Simulation summary

AgBa₂O₆I [R-3, no. 148], Br(I), 1 in every 4 substituted
functional: r²SCAN
remark: doubtful
substitution energy E_sub: 4.19 eV

NiMg₂O₄ [Imma, no. 74], Pt(Ni), 1 in every 4 substituted
functional: GGA-PBEsol
substitution energy E_sub: 0.10 eV

CaVGe3 [P63/mmc]
functional: r²SCAN
enthalpy of formation: -0.40 eV/atom

WCrN₂(11-20) surface [R3m, no. 160], film 7.1 angstroms in thickness
functional: GGA-PBEsol
remark: not the ground state; doubtful
computed band gap: 0.00 eV

CuNiS₄ [C2/c, no. 15], 2D form, 2-layer slab
functional: r²SCAN
remark: doubtful: the average over energy may be far from the value at the Fermi level itself, and can even change the other way
N(E) within ~0.2 eV of EF: 0.584 states/eV per atom

RuNi3Cu2 [P3m1], (11-20) surface, 7.6 Å film
functional: HISS
remark: doubtful
work function φ: 4.17 eV

Sc3NiAl5 [P31m], neutral Sc-on-Al antisite (6-fold site), 27-atom cell, from the pure elements
functional: r²SCAN
formation enthalpy: 1.39 eV

CuPdZrMg(110) surface [F-43m, no. 216], film 9.1 angstroms in thickness
functional: HSE
work function φ: 3.57 eV

GaInTi₂ [P4/mmm, no. 123], V(Ti)×, 32-atom supercell, referenced to the pure elements
functional: r²SCAN
formation enthalpy: 1.63 eV

L21 AlCo₂Mn(110) surface, film 9.9 angstroms in thickness
functional: r²SCAN
N(E) within ~0.2 eV of EF: 0.539 states/eV per atom
spin polarization near the Fermi level: -8.06 %
highest spin magnetic moment among all atomic sites: 3.497 Bohr magnetons

Ga₅Ni [I4/mcm, no. 140], Pt(Ni), 1 in every 4 substituted
functional: optB88-vdW
remark: doubtful
N(E) within ~0.4 eV of EF: 0.253 states/eV per atom

NiEu₂BaO₅(100) surface [Immm, no. 71], film 3.8 angstroms in thickness
functional: HSE
remark: doubtful
electron affinity χ: 2.43 eV

Au₃Pt [Pmm2, no. 25], Pd(Au) (site 1 of 3), 1 in every 24 substituted
functional: AM05
remark: doubtful: it includes the strain energy of another functional's geometry
substitution energy E_sub: -0.19 eV

TiMo4S8Se2 [Cm], sheet, 2 layers
functional: HSE06+D3(BJ)
N(E) within ~0.2 eV of EF: 0.219 states/eV per atom

GaIn₂Mg₃Ca₃ [P-62m, no. 189]
functional: PET-OMat-S (machine-learned potential)
remark: without LO-TO splitting
highest phonon wavenumber at q = 0 (without LO–TO splitting): 199 cm^-1

AuPd₈Fe₂(001) surface [C2/m, no. 12], film 11.8 angstroms in thickness
functional: HSE12
magnetization M: 0.85 Bohr magnetons per atom

CrMoWC₃ [P3m1, no. 156]
functional: r2SCAN+rVV10
N(E) within ~0.2 eV of EF: 0.210 states/eV per atom

Ga₃PdIr₂(101) surface [P4/mmm, no. 123], film 8.4 angstroms in thickness
functional: r²SCAN
mean nearest-neighbour (NN) spacing: 2.528 Å
slab thickness d between the centres of the outermost atoms: 7.221 Å
shortest nearest-neighbor distance: 2.465 Å

WTa₅(010) surface [Cmmm, no. 65], film 13.8 angstroms in thickness
functional: r²SCAN
γ_surf: 2.63 J/m2

Bi₂S₃ [P-1, no. 2]
functional: r²SCAN
lattice parameter a: 4.053 Å
b-axis lattice constant: 8.971 Å
c: 11.30 Å

Al₈Cr₄Lu [I4/mmm, no. 139], V(Cr)×, 26-atom supercell, referenced to the pure elements
functional: BLYP
remark: doubtful: it includes the strain energy of another functional's geometry
formation enthalpy: 0.85 eV

A15 Mo3Ge [Pm-3n], W substituting for Mo, 16.7% W
functional: WC
N(E) within ~0.4 eV of EF: 0.504 states/eV per atom

PtRh₂Sc [P4/mmm, no. 123]
functional: GGA-PBEsol
N(E) within ~0.4 eV of EF: 0.860 states/eV per atom

Ba₂GeBi₂ [C2/m, no. 12]
functional: r²SCAN
enthalpy of formation: -0.81 eV/atom